Computed values

Task: estimate the rev-vdW-DF2 result for the ZrSSe-on-ZrSe2 bilayer, AbC BcA stacked, with the ZrSSe layer ordered Se-Zr-S upward (stacking listed bottom to top, anions in uppercase, layers strained to a common in-plane lattice constant) (remark: not checked against measurements).
Answer: calculated band gap 0.23 eV

Task: estimate the HSE06 on r2SCAN+rVV10 geometries result for HfO2:(Y,V) in the polar Pca2₁ phase, on 3.12% and 3.12% of cation sites respectively (σ = 0, Hf30YVO64 SQS (one configuration), homogeneous P reversal through Pbcm, O anions traversing the metal planes).
Answer: calculated band gap (at the transition state) 3.11 eV

Task: estimate the HSE06 on r2SCAN+rVV10 geometries result for monoclinic (P21/c) ZrO2 with Sc on 12.5% of the cation sites and compensating vacancies on 3.12% of the O sites (clamped to the polar phase's (111) plane at +2% biaxial strain, in its own lowest orientation, one quasi-random Zr28Sc4O62 cell) (remark: not checked against measurements).
Answer: calculated band gap (counting any defect levels) 5.08 eV

Task: estimate the DFT-LDA result for Nb-substituted perovskite KTaO3 (2 Nb on Ta sites per 8 formula units) (single quasirandom supercell with P4mm symmetry at zero stress) (remark: not checked against measurements).
Answer: calculated band gap 1.94 eV

Task: estimate the DFT-LDA result for wurtzite GaN with In on 8.33% of the cation sites ((0001) film at 0% biaxial strain, one quasi-random Ga44In4N48 cell) (remark: the same calculation in HSE06 missed its lab check).
Answer: calculated band gap (counting any defect levels) 1.82 eV

Q: What does HSE06 on r2SCAN+rVV10 geometries give for a 6-layer stack of BN in Ab Bc Ca Ab Ca Ab stacking (registry given bottom first, anions in caps) (remark: not checked against measurements)?
A: The calculated band gap is 5.37 eV.

Task: estimate the HSE06 on r2SCAN+rVV10 geometries result for ZnO:Ga with compensating cation vacancies, layered hexagonal with the layers fixed flat, cation-site fractions 8.33% Ga and 4.17% vacant (stress-free, Zn42Ga4O48 SQS supercell, one configuration) (remark: this method missed its lab check).
Answer: calculated band gap (counting any defect levels) 2.65 eV

Q: What does HSE06 on r2SCAN+rVV10 geometries give for antipolar orthorhombic (Pbca) Hf0.75Zr0.25O2 doped with 6.25 cat.% Gd, charge-compensated by oxygen vacancies on 1.56% of the O sites (stress-free, Hf23Zr7Gd2O63 SQS supercell, one configuration) (remark: not checked against measurements; 4f levels left out)?
A: The calculated band gap (counting any defect levels) is 5.44 eV.

Q: What does HSE06 on r2SCAN+rVV10 geometries give for layered hexagonal (held flat) GaN with Be on 16.7% of the cation sites and Hf on 16.7% of the cation sites (stress-free, one quasi-random Ga32Be8Hf8N48 cell) (remark: this method missed its lab check)?
A: The calculated band gap (counting any defect levels) is 2.37 eV.

Q: What does HSE06 on r2SCAN+rVV10 geometries give for P42/nmc tetragonal HfO2 containing 3.12% strontium and 6.25% niobium on the metal sites (stress-free, Hf29Nb2SrO64 SQS supercell, one configuration) (remark: not checked against measurements; the tetragonal cell is distorted, and is tetragonal only on average)?
A: The calculated band gap (counting any defect levels) is 4.85 eV.

Task: estimate the DD-PBE0 on r2SCAN+rVV10 geometries result for rock-salt MgO with 1 Zr for Mg and 2 Li for Mg in 16 formula units (lowest arrangement found, stress-free, space group Cm) (remark: not checked against measurements).
Answer: calculated band gap 7.69 eV

Task: estimate the HSE06 hybrid DFT result for w-ZnS:Cd with Cd at 4.17% of cation sites (stress-free, Zn46Cd2S48 SQS supercell, one configuration) (remark: this method missed its lab check).
Answer: calculated band gap (counting any defect levels) 3.28 eV

Q: What does DFT (PBEsol) give for monoclinic (P21/c) ZrO2 where Al occupies 6.25% of the cation sites and Cl occupies 3.12% of the anion sites (stress-free, Zr30Al2O62Cl2 SQS supercell, one configuration) (remark: not checked against measurements)?
A: The calculated band gap (counting any defect levels) is 3.67 eV.

Q: What does HSE06 on r2SCAN+rVV10 geometries give for an α-PbO2-type TiO2 supercell of 16 formula units with 1 Ti replaced by Nd and another 1 by Ta (space group P1, fully optimized lattice, most stable atomic arrangement found) (remark: not checked against measurements; the α-PbO2-type cell is partly reconstructed; the α-PbO2-type cell's phonons weren't tested; 4f levels left out)?
A: The calculated band gap is 4.32 eV.

Q: What does HSE06 on r2SCAN+rVV10 geometries give for wz-AlN with Zr and compensating vacancies on 6.25% and 2.08% of the cation lattice sites, respectively ((0001) thin film, in-plane biaxial strain -2%, one Al44Zr3N48 quasirandom supercell, homogeneous ferroelectric switching along the path through the planar h-BN-like configuration)?
A: The calculated band gap (at the transition state) is 3.61 eV.

Q: What does HSE06 on r2SCAN+rVV10 geometries give for HfO2:(Sc,P) in the polar Pca2₁ phase, on 9.38% and 9.38% of cation sites respectively (σ = 0, Hf26Sc3P3O64 SQS (one configuration), homogeneous P reversal through Pbcm, O anions traversing the metal planes)?
A: The calculated band gap (at the transition state) is 5.36 eV.

Q: What does HSE06 on r2SCAN+rVV10 geometries give for GaN (wurtzite), Be content 25% and Hf content 25% of cation sites (no applied stress, one quasirandom Ga24Be12Hf12N48 supercell, single-domain homogeneous reversal by way of the h-BN-type structure)?
A: The calculated band gap (at the transition state) is 2.19 eV.

Task: estimate the DD-PBE0 on r2SCAN+rVV10 geometries result for BaZrO3 perovskite with 1 Mg on Zr sites and 1 oxygen vacancy per 8 f.u. (space group P4mm, lowest-energy configuration sampled, fully relaxed at zero pressure) (remark: not checked against measurements; its symmetry isn't settled).
Answer: calculated band gap 4.64 eV

Task: estimate the rev-vdW-DF2 with spin-orbit coupling result for an antiparallel bilayer of H-WTe2 in AbA CbC stacking (registry given bottom first, anions in caps) (remark: not checked against measurements).
Answer: calculated band gap 0.80 eV

Task: estimate the HSE06 on r2SCAN+rVV10 geometries result for anatase-phase TiO2 in which 1 La and 1 P replace Ti atoms in a cell of 16 formula units (space group P1, fully optimized lattice, most stable atomic arrangement found) (remark: not checked against measurements).
Answer: calculated band gap 3.60 eV

Task: estimate the HSE06 on r2SCAN+rVV10 geometries result for polar orthorhombic (Pca21) Hf0.25Zr0.75O2 with Y on 6.25% of the cation sites and compensating vacancies on 1.56% of the O sites (σ = 0, Zr23Hf7Y2O63 SQS (one configuration), homogeneous P reversal through Pbcm, O anions traversing the metal planes).
Answer: calculated band gap (at the transition state) 4.83 eV

Task: estimate the HSE06 on r2SCAN+rVV10 geometries result for HfO2:(Y,Ta) in the polar Pca2₁ phase, on 6.25% and 6.25% of cation sites respectively ((001) layer, 0% biaxial strain, one quasi-random Hf28Y2Ta2O64 structure, lowest polarization-inversion path found with no constraint on the path, 32 formula units).
Answer: calculated band gap (at the transition state) 5.43 eV

Q: What does HSE06 on r2SCAN+rVV10 geometries give for antipolar orthorhombic (Pbca) Hf0.75Zr0.25O2 doped with 3.12 cat.% Sr, charge-compensated by oxygen vacancies on 1.56% of the O sites (stress-free, Hf23Zr8SrO63 SQS supercell, one configuration) (remark: not checked against measurements)?
A: The calculated band gap (counting any defect levels) is 5.70 eV.

Q: What does r2SCAN+rVV10 give for ZrO2 (polar orthorhombic, Pca2_1) with Ca on 3.12% of cation sites and O-site vacancies of which 1.56% of O sites are compensating and 3.12% uncompensated (stress-free, Zr31CaO61 SQS supercell, one configuration) (remark: not checked against measurements)?
A: The calculated band gap (counting any defect levels) is 1.49 eV.

Q: What does DD-PBE0 on r2SCAN+rVV10 geometries give for Ruddlesden-Popper Ba3Hf2O7 ((001) film at -2% biaxial strain, space group Ccce) (remark: not checked against measurements; its symmetry isn't settled)?
A: The calculated band gap is 5.65 eV.

Task: estimate the r2SCAN meta-GGA result for polar orthorhombic (Pca21) Hf0.5Zr0.5O2 with Ba on 3.12% of the cation sites and compensating vacancies on 1.56% of the O sites (in-plane cell vectors of the polar phase's (111) plane scaled by +3% biaxial strain, own orientation of lowest energy, one special quasi-random Zr16Hf15BaO63 cell) (remark: not checked against measurements).
Answer: calculated band gap (counting any defect levels) 4.28 eV

Task: estimate the HSE06 on r2SCAN+rVV10 geometries result for the tetragonal P42/nmc phase of HfO2 with selenium on 3.12% of the anion sites (fully relaxed Hf32O62Se2 supercell) (remark: not checked against measurements; the tetragonal cell is distorted, and is tetragonal only on average).
Answer: calculated band gap (counting any defect levels) 4.05 eV

Task: estimate the HSE06 on r2SCAN+rVV10 geometries result for perovskite CaTiO3 with 4 La for Ca and 4 Sc for Ti in 8 formula units (one quasi-random cell, stress-free, space group P1) (remark: not checked against measurements).
Answer: calculated band gap 4.09 eV

Task: estimate the r2SCAN+rVV10 result for LiNbO3 (space group R3c), 180° domain boundary on (11-20) (Y wall, (0001) biaxial strain ε = -3%) (remark: not checked against measurements).
Answer: calculated band gap (of a single domain, on the supercell's k-mesh) 4.00 eV, calculated band gap (with the walls, on the supercell's k-mesh) 3.54 eV, valence band edge relative to a single domain's 0.08 eV and conduction band edge relative to a single domain's -0.38 eV

Q: What does HSE06 on r2SCAN+rVV10 geometries give for polar orthorhombic (Pca21) HfO2 with La on 6.25% of the cation sites and H on 3.12% of the anion sites (stress-free, Hf30La2O62H2 SQS supercell, one configuration) (remark: not checked against measurements)?
A: The calculated band gap (counting any defect levels) is 5.78 eV.

Q: What does DFT (PBEsol) give for Mg-Ge codoped zincblende GaN with 12.5% and 12.5% of the cations replaced, respectively (stress-free, Ga36Mg6Ge6N48 SQS supercell, one configuration) (remark: the same calculation in HSE06 missed its lab check)?
A: The calculated band gap (counting any defect levels) is 1.43 eV.

Q: What does HSE06 on r2SCAN+rVV10 geometries give for polar orthorhombic (Pca21) ZrO2 with Ta on 6.25% of the cation sites and N on 3.12% of the anion sites (unstressed, one Zr30Ta2O62N2 SQS, uniform polarization inversion, polar → tetragonal → reversed polar)?
A: The calculated band gap (at the transition state) is 5.03 eV.